DFT results

At the r2SCAN level, NaYBr4 in P2/c shows a bulk modulus of 18 GPa.

At the the study of a defect (r2SCAN, along one configuration coordinate) level, substitutional antimony on the tellurium site (SbTe) in Zn2MgTe2Se in P3m1 shows a room-temperature width of the acceptor's emission band of 0.30 eV and a defect's Huang-Rhys factor of 14.1.

According to r2SCAN with independent particles and HSE06's gap, at 589 nm, Cu3PS4 in Pmn21 (gap: HSE06, wavelength: 589, thickness: 500) has a refractive index at 589 nm, if that lies below the direct gap of 3.06 and a birefringence at 589 nm, if that lies below the direct gap of 0.037.

At the HSE06 level, Bi2GeTeO8 in P-1 shows a computed least direct gap of 4.22 eV and a computed band gap with spin-orbit coupling of 3.91 eV.